crystal  symmetry  case  functional  result
Cr3Pb  Pm-3n  on the lattice of Cr3Ga  LAK  magnetic moment 0.00 μB/atom
Pb2NiWO6  Fm-3m  -1% uniaxial strain along [001]  DFT (r2SCAN)  largest spin moment on one atom 1.699 μB; energy relative to the unstrained cell 0.716 meV/atom; uniaxial stress, positive in tension -1.687 GPa
ordered GaTe₀.₂₅Se₀.₂₅S₀.₅  P3m1  -  HSE06@PBE  calculated smallest direct gap 1.047 eV
IrO₄Pt  Pmmm  -1% isotropic strain within the (001) plane  DFT-PBE  lattice constant a 3.181 Å; lattice constant b 6.375 Å; lattice constant c 6.494 Å; density 11.38 g/cm³; mean distance to the nearest neighbour 1.983 Å; shortest distance from Pt to its first shell of neighbours 1.980 Å